CaMg3N4Si (I4_1/a), Al substitutional on Mg (Al(Mg)), Wyck. 16f, x/a = 0.03, y/b = 0.09, z/c = 0.56 by r2SCAN with HSE06 band edges → zero-phonon line (ZPL) for hole capture at q = 0 3.53 eV, Franck-Condon shift d_FC for capture of a hole by a center of charge 0 0.99 eV, mean energy of the phonons coupled to hole capture by a centre of charge 0 59 meV, lower-bound estimate of the Huang–Rhys parameter S for hole trapping in charge state 0 16.7, classical barrier for nonradiative hole capture in charge state 0 1.64 eV, PL peak position for radiative hole capture by the 0 charge state 2.54 eV
Ba2P7Cl (P21/m), (010) surface, ending in half a plane of P over P, Ba2P3Cl, P, 2 P and P, from the bulk band edges by r2SCAN+rVV10 → CBM depth below vacuum 3.26 eV
As3In4P (P-43m), Sn substitutional on In (Sn(In)), defect formation energy minimized over growth conditions by r2SCAN+rVV10 with HSE06 band edges → defect formation energy at mid-gap -0.21 eV
Pr5Sn3 (P63/mcm), (10-10) surface, ending in Pr over Pr and Sn by r²SCAN → work function φ 2.79 eV
C15 Pt2Pu (111), terminated by a half layer of Pt, with Pu beneath by r²SCAN → local moment on the plutonium atoms nearest the surface 5.11 μB
monoclinic ZrO2 (P21/c), Al on Zr's site next to Si on Zr's site by PBE0 (remark: the host may rearrange around Al_Zr–Si_Zr(+1)) → (+/0) thermodynamic transition level above the valence band edge 1.03 eV
Ba3Cu2O10PtY2 (11-1) (C2/m), O-terminated, with BaCu beneath, from the bulk band edges by r²SCAN → CBM depth below vacuum 2.66 eV
dimagnesium carbide (Fm-3m), P substitutional on C (P(C)), defect formation energy minimized over growth conditions by r2SCAN with HSE06 band edges → defect formation energy at mid-gap -0.09 eV